Calculations on gaseous MgPhCl with PBE0-D3(BJ) yield a Mg-C distance (centre to ligand) of 2.062 Å, a Mg-Cl distance (centre to ligand) of 2.188 Å, an intrinsic atomic orbital charge on the central Mg of 1.49 e and a Bader charge on the central Mg of 1.63 e.
With ωB97X-D3(BJ), we obtain for gaseous Mg(iPr)Cl⁺ (doublet, cation of: chloro(isopropyl)magnesium) a Mg-C distance (center to ligand) of 2.213 Å, a Mg-Cl distance of 2.126 Å and a C-Mg-Cl angle of 169 degrees.
Calculations on interstitial C paired with Mg substituting for Cu in copper (Cu) in Fm-3m, no. 225 (supercell with 108 lattice sites) with r²SCAN yield a Mg-C distance (in the most stable configuration found) of 3.03 Å.